| compound | case | theory | remark | result |
|---|---|---|---|---|
| surface reaction CH₃NCH₂* → CH₂NCH₂* + H* on the Si-terminated PtSi(011) surface (axes b < a < c) | - | optB88-vdW//rev-vdW-DF2 | the same calculation in rev-vdW-DF2 missed its lab check; the barrier may be too low, as DFT didn't follow the whole path | Ea from the adsorbed reactant 1.19 eV; apparent activation energy relative to the gas-phase reactant -0.78 eV |
| the reaction Mo(cyclo[CCHCHCHCH])(Cp)* → Mo(Cp)* + cyclo[CCHCHCHCH]* on Si-terminated tetragonal MoSi2(112) | - | r²SCAN+rVV10//rev-vdW-DF2 | the same calculation in rev-vdW-DF2 missed its lab check | Ea from the adsorbed reactant 0.55 eV |
| the reaction OSiO* → SiO* + O* on Al-terminated Al3Ta(110) | - | r²SCAN+rVV10//rev-vdW-DF2 | the same calculation in rev-vdW-DF2 missed its lab check; the surface itself rearranges; only an estimate, as no saddle converged; the top lies below the separated reactants or products | Ea from the adsorbed reactant 0.73 eV |
| the reaction cyclo[CH2CH2CHCHCH]* → CpH* + H* on Co(0001) | - | r²SCAN+rVV10//rev-vdW-DF2 | the same calculation in rev-vdW-DF2 missed its lab check | Ea from the adsorbed reactant 0.21 eV |
| NbF* dissociation to Nb* and F* on the Si-terminated NbSi₂(101̄2) surface | - | rev-vdW-DF2 | this method missed its lab check; the saddle has no imaginary mode on a rigid slab; an earlier saddle may be higher; the top lies below the separated reactants or products | Ea from the adsorbed reactant 0.83 eV |
| the reaction cyclo[CCCHCHCHCH]* → cyclo[CCCCHCHCH]* + H* on Ir(111) | - | rev-vdW-DF2 | this method missed its lab check | Ea from the adsorbed reactant 1.10 eV |
| the reaction CHCHCHCHCHCH* → CHCHCHCHCHC* + H* on Ni(111) | - | r²SCAN+rVV10//rev-vdW-DF2 | the same calculation in rev-vdW-DF2 missed its lab check | Ea from the adsorbed reactant 0.62 eV |
| fragmentation of the adsorbed Ru(TMM)(CO)₂ complex into surface-bound Ru(CO)₂ and TMM species on the ruthenium (101̄1) surface | tmm: trimethylenemethane | optB88-vdW//rev-vdW-DF2 | the same calculation in rev-vdW-DF2 missed its lab check | Ea from the adsorbed reactant 0.68 eV |
| the reaction cyclo[C(CH2CH3)(SiCl2)CHCHCHCH]* → cyclo[C(CH2CH3)(SiCl)CHCHCHCH]* + Cl* on Si-terminated NiSi2(111) | - | optB88-vdW//rev-vdW-DF2 | the same calculation in rev-vdW-DF2 missed its lab check | Ea from the adsorbed reactant 0.82 eV |
| scission of surface-bound CH₃NH₂ into surface-bound CH₃ and NH₂ on Rh(111) | - | optB88-vdW//rev-vdW-DF2 | the same calculation in rev-vdW-DF2 missed its lab check | Ea from the adsorbed reactant 2.05 eV; apparent activation energy relative to the gas-phase reactant 0.69 eV |
| the reaction CH3NCH2* → CH3NCH* + H* on Hf/N-terminated HfN(100) | - | r²SCAN+rVV10//rev-vdW-DF2 | the same calculation in rev-vdW-DF2 missed its lab check; the program warned about an electronic state | Ea from the adsorbed reactant 0.77 eV; apparent activation energy relative to the gas-phase reactant -1.67 eV |
| Mo(NH)I* → MoNI* + H* on the Mo/N-terminated β-Mo₂N(001) surface | - | r²SCAN+rVV10//rev-vdW-DF2 | the same calculation in rev-vdW-DF2 missed its lab check; the program warned about an electronic state | Ea from the adsorbed reactant 1.09 eV |
| reaction Ta((CH3)3CN)(N(CH3)2)3* → Ta(CH3C(CH2)(CH3)N)(N(CH3)2)3* + H* on Si-terminated TaSi2(10-12) | - | RPBE//rev-vdW-DF2 | the reactant is unbound in this method, so this means little | Ea from the adsorbed reactant 2.35 eV |
| loss of one H atom from adsorbed CH₃CH to the surface, forming CH₂CH* and H*, on Al-terminated Al₃Ti(110) | - | r²SCAN+rVV10//rev-vdW-DF2 | the same calculation in rev-vdW-DF2 missed its lab check | Ea from the adsorbed reactant 1.11 eV |
| the reaction W(C2H4)F5* → WF5* + C2H4* on W(110) | - | r²SCAN+rVV10//rev-vdW-DF2 | the same calculation in rev-vdW-DF2 missed its lab check; a bond is so stretched that an adsorbate may be little more than its pieces; the saddle is mainly another motion than the bond's breaking | Ea from the adsorbed reactant 0.21 eV |
| SiCl₃CH₃* → CH₃* + SiCl₃* on Ni-terminated δ-Ni₂Si(100) (b < a < c) | - | r²SCAN+rVV10//rev-vdW-DF2 | the same calculation in rev-vdW-DF2 missed its lab check | Ea from the adsorbed reactant 0.86 eV; apparent activation energy relative to the gas-phase reactant -0.39 eV |
| surface reaction CH₃CH₂CH₂* → CH₃CH₂CH* + H* on the Si-terminated IrSi(011) surface (axes b < a < c) | - | optB88-vdW//rev-vdW-DF2 | the same calculation in rev-vdW-DF2 missed its lab check | Ea from the adsorbed reactant 1.09 eV |
| CO₂(a) → CO(a) + O(a) on the Mo(110) surface with a preadsorbed oxygen density of 10.7 atoms/nm² | lateral cell area: 1.12 nm² | r²SCAN+rVV10//rev-vdW-DF2 | the same calculation in rev-vdW-DF2 missed its lab check on clean surfaces' barriers; the layer has a lower arrangement that the search missed | Ea from the adsorbed reactant 0.27 eV; reverse Ea relative to isolated adsorbed products 2.15 eV; ΔΔE_TS (covered − clean, each vs. gas phase) 1.18 eV |
| the reaction CNH2* → CNH* + H* on Si/Ti-terminated C54-TiSi2(131) (axes a < b < c) | - | r²SCAN+rVV10//rev-vdW-DF2 | the same calculation in rev-vdW-DF2 missed its lab check | Ea from the adsorbed reactant 1.34 eV |
| reaction AlH3(N(CH3)3)* → AlH2(N(CH3)3)* + H* on Al-terminated θ-CuAl2(001) precovered with 1.1 dmap per nm² | 1.83 nm² cell, dmap: 1-dimethylamino-2-propoxide | r²SCAN+rVV10//rev-vdW-DF2 | the same calculation in rev-vdW-DF2 missed its lab check on clean surfaces' barriers; the surface itself rearranges | Ea from the adsorbed reactant 0.75 eV; apparent activation energy relative to the gas-phase reactant -1.02 eV |
| the reaction dmap* → CH3N(CH3)CH2C(CH3)O* + H* on Ni/Si-terminated NiSi(010) (axes b < a < c) | dmap: 1-dimethylamino-2-propoxide | rev-vdW-DF2 | this method missed its lab check; the barrier may be too low, as DFT didn't follow the whole path | Ea from the adsorbed reactant 1.04 eV |
| reaction C2* → 2 C* on Ru/Si-terminated CsCl-type RuSi(110) | - | r²SCAN+rVV10//rev-vdW-DF2 | the same calculation in rev-vdW-DF2 missed its lab check; the surface itself rearranges; only an estimate, as no saddle converged | Ea from the adsorbed reactant 1.29 eV |
| reaction Al(MeCp)(CH3)2* → Al(CH3)2* + (MeCp)* on Al/Sc-terminated Al3Sc(111) | - | optB88-vdW//rev-vdW-DF2 | the same calculation in rev-vdW-DF2 missed its lab check | Ea from the adsorbed reactant 0.08 eV; apparent activation energy relative to the gas-phase reactant -1.52 eV |
| reaction Ti(NH2)CpCl* → TiCpCl* + NH2* on N/Ti-terminated TiN(100) | - | optB88-vdW//rev-vdW-DF2 | the same calculation in rev-vdW-DF2 missed its lab check | Ea from the adsorbed reactant 1.24 eV |